* tetragonal thorium silicide (Th3Si2) (P4/mbm, tetragonal), (211) surface: r2SCAN WF 3.16 eV
* Cd5TeS4 (I-4), (210) surface: r2SCAN+rVV10 ionization potential (IP) 6.02 eV
* MoRh5 (P-62m): r2SCAN, intrinsic part, bands filled at 300 K spin Hall conductivity (r2SCAN) 925 ħ/e S/cm, σSH (r2SCAN, spin ∥ spin current) 554 ħ/e S/cm
* Cd2SeS (P3m1): DD-r2SCANH with spin-orbit coupling calculated VBM–CBM gap 2.02 eV
* rhombohedral intermetallic Mn5Co2 (R-3m, rhombohedral): Meep, on r2SCAN image contrast of the mask's dense lines 93.7 %, reticle-induced offset in best focus between two pitches 11.9 nm
* Mg2Ge2Sb3P (C2): Boltzmann equation in r2SCAN r2SCAN coherence fraction κC/(κP + κC) at 300 K 0.65 %, κL anisotropy (max/min) at 300 K from the r²SCAN phonon BTE 1.13, worst-direction phonon thermal conductivity kph at 300 K (Boltzmann transport, r2SCAN) 7.40 W m-1 K-1, mean fractional phonon linewidth ⟨Γ/ω⟩ at T = 300 K from r²SCAN 1.0 %, isotropic average of the lattice thermal conductivity tensor at 300 K (Boltzmann transport, r2SCAN meta-GGA) 8.02 W m-1 K-1
* trigonal SnLuSbO6 (P312, trigonal): Boltzmann equation in r2SCAN fraction of the phonon thermal conductivity carried by interband tunneling at 300 K (r2SCAN BTE) 1.16 %, κL anisotropy (max/min) at 300 K from the r²SCAN phonon BTE 1.19, worst-direction phonon thermal conductivity kph at 300 K (Boltzmann transport, r2SCAN) 12.85 W m-1 K-1, mean ratio of phonon line width to phonon frequency at 300 K (DFT-BTE, r2SCAN) 0.85 %, isotropic average of the lattice thermal conductivity tensor at 300 K (Boltzmann transport, r2SCAN meta-GGA) 14.51 W m-1 K-1
* monoclinic ordered CdSiAs0.5P1.5 (C2, monoclinic): r2SCAN ΔHf -0.27 eV per atom
* monoclinic scandium molybdenum nitride (Sc3MoN4) (P2/c, monoclinic): HSE06 phonon MFP at 50% of cumulative κL at 300 K from the HSE06 Boltzmann transport equation 25.0 nm, 4-phonon scattering normalised by total scattering for heat-transporting modes at 300 K (phonon Boltzmann equation, HSE06 hybrid DFT) 11.2 %
* monoclinic strontium phosphide (SrP3) (C2/m, monoclinic): r2SCAN+rVV10 ΔHf -0.79 eV per atom
* rhombohedral intermetallic Li2AgGa2 (R-3m, rhombohedral): r2SCAN average volume per atom 15.2 Å3/atom
* orthorhombic Sn8TiGeO20 (Cmm2, orthorhombic): HSE06 ΔHf -1.82 eV per atom
* orthorhombic intermetallic KPt2In5 (Immm, orthorhombic), spin-orbit: if heavy: Eliashberg theory (on r2SCAN's linear response, with PBEsol's spin-orbit correction) isotropic Eliashberg Tc (r2SCAN, SOC-corrected where applicable) 0.4 K, anisotropic Eliashberg Tc (r2SCAN, with any spin-orbit correction) 0.5 K, λe-ph 0.476, logarithmic average phonon frequency ω_log 7.7 meV, Sommerfeld constant from r2SCAN with any spin-orbit coupling correction included 9.84 mJ/(mol K²), r2SCAN London penetration depth λL in the clean limit, including any SOC correction 58 nm
* tetragonal Ga2GeSe (I-42d, tetragonal), temperature: 300: Boltzmann equation in the hybrid HSE06 mean phonon thermal conductivity at 300 K from Boltzmann transport with the HSE06 hybrid functional 9.02 W m-1 K-1, lattice thermal conductivity along the least conductive direction at 300 K (BTE, HSE06) 8.86 W m-1 K-1, highest-to-lowest directional ratio of lattice thermal conductivity κl at 300 K obtained by solving the BTE with HSE06 1.03, phonon ⟨Γ/ω⟩ at 300 K (HSE06, BTE) 1.30 %, proportion of lattice thermal conductivity due to interband phonon tunnelling at 300 K (Boltzmann transport, HSE06) 2.00 %
* tetragonal ordered Mg0.5Cd0.5SnAs2 (I-4, tetragonal): r2SCAN average volume per atom 28.0 Å3/atom
* tetragonal intermetallic TiCoGa5 (P4/mmm, tetragonal): r2SCAN average volume per atom 14.9 Å3/atom